nitrogen vacancy near the interface of silicon (001) with Si2N2O, a-Si2N2O, 1.4 Å from interface 1, 3-Si-bonded site, EF at Si VBM, chemical potential from the N2 molecule by DFT-r2SCAN (remark: one site in one model; includes a wider rearrangement of the stack; not checked against measurements) => E_f (q = -1) 4.22 eV
metal–insulator–metal stack of o-Hf0.5Zr0.5O2 and two W(001) contacts, enriched in oxygen by 6.0 atoms per nm², O atom (bonded to 2 W at 2.02 to 2.12 Å, 1 Zr at 2.17 Å and 1 La at 2.49 Å; bonded to the added La; 1.4 Å outside the electrode's outer plane that the polarization points towards) at La on Zr's site (2.7 Å into the orthorhombic Hf0.5Zr0.5O2 from the electrode's outer plane that the polarization points towards) in a stack by r²SCAN ΔSCF (remark: atoms' shifts narrowly missed their lab check; one small model of the interface; the stack has a lower, rebuilt form; includes a wider rearrangement of the stack; the shift's zero is unsure by a few tenths of an eV) => O 1s core-level binding-energy shift relative to the mean line 3 to 5.5 Å from the metal in the defect-free orthorhombic Hf0.5Zr0.5O2 -0.17 eV
reactant complex of the gas-phase ligand exchange Ta((CH3)3CN)(N(CH3)2)3 + SiH2Cl2 → TaH((CH3)3CN)(N(CH3)2)2 + SiHCl2N(CH3)2, multiplicity = 1 by PBE0-D3(BJ)//ωB97X-D3(BJ) (remark: not checked against measurements) => enthalpy change from the free reactants at 298 K -38.7 kJ mol⁻¹
amorphous Ga-Zn oxide (Ga:Zn = 1:1), Ga atom (with a share of the trapped electrons; neighbours O at 1.86, 1.87 and 1.89 Å; nearest metal Ga at 2.58 Å; 2.88 Å from the defect) at interstitial H (charge -1; as a hydroxyl; nearest metals Zn at 2.6 Å, Ga at 2.6 Å, Zn at 2.7 Å, Zn at 2.8 Å and Ga at 2.9 Å) by DFT-r2SCAN (remark: not checked against measurements; a learned potential made the glass; metals trap two of the electrons; without the cell's charged background, about 0.2 eV higher per unit of positive charge; with the core hole its sign may differ) => Ga 1s binding energy shift in the initial-state approximation, relative to the Ga mean in the pristine film -0.05 eV, change in the atom's initial-state Ga 1s binding energy on introducing the defect -0.03 eV
a-MgAl2O4, one H2 molecule, most stable site in a single supercell, center 2.46 Å from the nearest unperturbed host atom, shortest guest–host distance d(H–O) = 2.40 Å by rev-vdW-DF2 on r²SCAN+rVV10 geometries (remark: not checked against measurements; a learned potential made the glass) => E_sol (vs. free gas, < 0 if bound) 0.28 eV
chd adsorbed on Rh(111) precovered with 1.9 (MeCp) per nm², 1.57 nm² cell, chd: 1,3-cyclohexadiene by rev-vdW-DF2 => minimum bond length from adsorbed-species carbon to surface rhodium 2.12 Å, longest C-C bond length in the adsorbate 1.53 Å
ordered Ga0.875Al0.125As (space group F-43m, cubic), Ni replacing Al, atomically ordered alloy by r²SCAN with HSE06 band edges (remark: spin-orbit coupling matters here, and is left out; less sure for a partly filled d or f shell; a charge may not be stable; this method missed its lab check) => double acceptor level (-/2-) above Ev 1.30 eV, double acceptor level (-/2-) below Ec 0.19 eV
hydroxylated alpha-Al2O3 (0001) carrying 15.3 × 10¹⁴ bridging OH/cm², band of the antisymmetric Mo-F stretch of F bonded to Mo (3 modes per cell) at the reacting site before the step O-MoF5* + H2O → O-MoF4(OH)* + HF (earlier: MoF6 binds at O-H and loses F as HF), supercell cross-section 1.4 nm² by r²SCAN+rVV10 => d_avg of the bonds involved in the stretching mode 1.883 Å, longitudinal interatomic force constant (Cartesian IFC) of the bond 18.6 eV/Å²
wurtzite gallium nitride, interstitial Au atom, charge 0, spin 1/2, about C1 symmetry, nucleus: Ga with 2 N at 1.90 to 1.91 Å, 1 Au at 2.29 Å and 3 Ga at 2.50 to 2.72 Å, part of the defect and with the most spin by DFT-HSE06 (remark: the isotropic part lacks core polarization) => isotropic hf interaction constant a of ⁶⁹Ga 2982 MHz, anisotropic part (A∥ − a_iso)/2 of the ⁶⁹Ga hyperfine interaction 91.4 MHz
pristine Mo(110) slab, band of the bend of SiH bonded to three Mo (the lower in wavenumber of 2 such; one mode per cell) at the reacting site before the step Cl* + SiH3* → SiH3Cl (earlier: SiH3Cl dissociates at its bond to Cl), supercell cross-section 1.1 nm² by r²SCAN+rVV10 (remark: not checked against measurements) => integrated IR absorption intensity per cell, polarised along the surface normal 3.0 km/mol
amorphous GeSe, reaction Ge-Se + H2O → Ge-OH + H-Se of one molecule with one Ge-Se bond, at one 2.37 Å bond picked as typical, with the attacked Ge bonded to 2 Se and 2 Ge, and the leaving Se to 2 Ge at an angle of 107° to the bond by transition-state theory on r²SCAN+rVV10 (remark: not checked against measurements; a learned potential made the glass; other bonds change too; the highest of 2 saddles; includes the molecule's move from another atom, where it may react more easily; no tunnelling or back reaction) => lg A at 25 °C (prefactor A in s⁻¹, incl. ZPVE contribution) 13.0, common logarithm of the rate constant in s⁻¹ at T = 400 °C, given a molecule neighboring the bond 5.0, lg A at 400 °C (prefactor A in s⁻¹, incl. ZPVE contribution) 12.3, common logarithm of the rate constant in s⁻¹ at T = 900 °C, given a molecule neighboring the bond 7.9, lg A at 900 °C (prefactor A in s⁻¹, incl. ZPVE contribution) 12.1
amorphous In-Ga oxide (In:Ga = 1:5), Ga atom (bonded to 4 O; to 5 O without the defect; 2.20 Å from the defect) at an O vacancy (charge +2; the missing O was bonded to 4 Ga; nearest metals Ga at 2.2 Å, Ga at 2.3 Å, Ga at 3.1 Å, Ga at 3.1 Å and Ga at 3.1 Å) by HSE06 on r²SCAN geometries (remark: such values missed their lab check; a learned potential made the glass; includes a lasting rearrangement of the glass) => ⁷¹Ga quadrupole coupling constant (C_Q) 10.5 MHz